Calculated properties

RhPt5, (100) slab, ca. 10 Å thick by LDA → computed band gap E_g 0.00 eV